Computed values

DFT (r2SCAN) predicts that the In_Rb^{×} defect in RbIn4 [I4/mmm, tetragonal] (periodic cell with 25 atoms) has a DOS near EF (about ±0.4 eV) of 0.351 states/eV per atom.
HSE12 predicts that In8N5As3 [P3m1, trigonal] has a DOS near EF (about ±0.4 eV) of 0.054 states/eV per atom.
DFT (LDA) predicts that the Nb_Sc defect (next to 10 Al and 3 Cu) in Sc2PdCuAl4 [Amm2, orthorhombic] (1 out of 8) has a DOS near EF (about ±0.4 eV) of 0.425 states/eV per atom.
hybrid DFT (HSE06) predicts that the Vac_Ta^{×} defect (6-fold site) in Ti3Ta3C4Si2 [P-3m1, trigonal] (periodic cell with 48 atoms) has a DOS near EF (about ±0.4 eV) of 0.240 states/eV per atom.
OFR2 gives Y6Si2SbTe3 [P-1, triclinic] a DOS near EF (about ±0.4 eV) of 0.246 states/eV per atom.
DFT (r2SCAN) gives inverse Heusler Mn2CoSi [F-43m] (remark: doubtful) a DOS near EF (about ±0.4 eV) of 0.483 states/eV per atom, a spin polarisation near the Fermi level of 90.86 % and a maximum local spin moment of 3.188 Bohr magnetons.
GAM predicts that the Sc_Ti defect in TiTaNb [P3m1, trigonal] (1 out of 9) has a DOS near EF (about ±0.4 eV) of 1.573 states/eV per atom.
DFT (r2SCAN) predicts that the Be_Co defect in C15 TiCo2 [Fd-3m, cubic] (with 6.25% beryllium) has a DOS near EF (about ±0.4 eV) of 1.276 states/eV per atom.
DFT (r2SCAN) gives Nb4B7C [P-6m2] a DOS near EF (about ±0.4 eV) of 0.200 states/eV per atom.
DFT-PBEsol predicts that the Sn_In defect (10-fold site) in BaIr2In9 [P6/mmm, hexagonal] (1 out of 18) has a DOS near EF (about ±0.4 eV) of 0.321 states/eV per atom.
HISS gives TaCo6Ge6 [P6/mmm, hexagonal] a DOS near EF (about ±0.4 eV) of 0.253 states/eV per atom.
DFT (LDA) gives the B_i^{×} defect in ZrIrGa2 [Cmcm, orthorhombic] (periodic cell with 32 atoms) a DOS near EF (about ±0.4 eV) of 0.404 states/eV per atom.
hybrid DFT (HSE06) predicts that Ta2PdC [R-3m, rhombohedral] has a DOS near EF (about ±0.4 eV) of 0.463 states/eV per atom.
hybrid DFT (HSE06) gives the Pd_Au defect in AuAg2Sn [I-4m2, tetragonal] (1 out of 8) a DOS near EF (about ±0.4 eV) of 0.197 states/eV per atom.
DFT-PBEsol gives W substituting for Ta in SrTa3O6 [R3m] (1 in 15) a DOS near EF (about ±0.4 eV) of 0.395 states/eV per atom.
BEEF-vdW predicts that the Si_Al defect in Y3ZnAl2 [P4/mmm, tetragonal] (1 out of 8) has a DOS near EF (about ±0.4 eV) of 0.571 states/eV per atom.
DFT (r2SCAN) gives the Cr_Ti defect (15-fold site) in Ti5Si3 [P6_3/mcm, hexagonal] (1 out of 20) a DOS near EF (about ±0.4 eV) of 0.645 states/eV per atom, a spin polarisation near the Fermi level of 8.27 % and a maximum local spin moment of 2.895 Bohr magnetons.
hybrid DFT (HSE06) gives Cu substituting for Pt (site 2 of 4) in Hf2Pt9Zn [P4/mmm] (1 in 18) a DOS near EF (about ±0.4 eV) of 0.343 states/eV per atom.
DFT-PBEsol predicts that the Ti_Mo defect (next to 5 Ge and 4 Si) in TaMo3Si2Ge6 [Pm, monoclinic] (1 out of 6) has a DOS near EF (about ±0.4 eV) of 0.361 states/eV per atom.
DFT (LDA) gives LaPo [Fm-3m] a DOS near EF (about ±0.4 eV) of 0.848 states/eV per atom.
r²SCAN+SOC gives the Ag_Bi defect in Sc4ZrNi2Bi [Fmmm, orthorhombic] (1 out of 4) a DOS near EF (about ±0.4 eV) of 0.963 states/eV per atom.
DFT (r2SCAN) predicts that the Zn_Al defect (site 4 of 6) in Co7Al12 [P-1, triclinic] (1 out of 24) has a DOS near EF (about ±0.4 eV) of 0.436 states/eV per atom, a spin polarisation near the Fermi level of -16.30 %, a net spin magnetisation per cell of 4.784 Bohr magnetons and a maximum local spin moment of 1.246 Bohr magnetons.
DFT (r2SCAN) predicts that the Cd_Ga defect (site 3 of 6) in Ga3N2As [P3m1, trigonal] (1 out of 18) has a DOS near EF (about ±0.4 eV) of 0.064 states/eV per atom.
DFT-PBEsol predicts that the Cd_Al defect in NbRuAl2 [P4/mmm, tetragonal] (with 12.5% cadmium) has a DOS near EF (about ±0.4 eV) of 0.601 states/eV per atom.
rMS-RPBEl gives the Cd_Sn defect in Cu3Au-type Pt3Sn (1 out of 8) a DOS near EF (about ±0.4 eV) of 0.410 states/eV per atom.
DFT (r2SCAN) predicts that the Vac_N^{×} defect (site 5 of 6) in Zr4TiNbN6 [P3m1, trigonal] (periodic cell with 48 atoms) has a DOS near EF (about ±0.4 eV) of 0.365 states/eV per atom.
SOGGA gives O substituting for F (site 1 of 6) in PdAgF6 [P-1] (1 in 36) (remark: doubtful: the average over energy may be far from the value at the Fermi level itself, and can even change the other way) a DOS near EF (about ±0.4 eV) of 0.547 states/eV per atom.
r²SCAN+rVV10 gives the Au_Cu^{×} defect in AuCu [Pmma, orthorhombic] (periodic cell with 32 atoms) a DOS near EF (about ±0.4 eV) of 0.271 states/eV per atom.
HSE12s predicts that the Cd_Mg defect in Mg2AuAg [P4/mmm, tetragonal] (1 out of 16) has a DOS near EF (about ±0.4 eV) of 0.253 states/eV per atom.
OFR2 gives CuGa4Al [I4/mcm, tetragonal] a DOS near EF (about ±0.4 eV) of 0.318 states/eV per atom.
hybrid DFT (HSE06) gives a neutral C vacancy in Zr3TaC2N2 [R-3m] (32-atom cell) a DOS near EF (about ±0.4 eV) of 0.251 states/eV per atom.
DFT-PBEsol predicts that the Co_Pt defect in Ba6PtNi [P-31c, trigonal] (1 out of 4) has a DOS near EF (about ±0.4 eV) of 0.891 states/eV per atom.